rMS-RPBEl gives the cubic AuPdLaCa (110) surface (F-43m, cubic) (5.1 Å film) an E_vac − EF of 2.42 eV.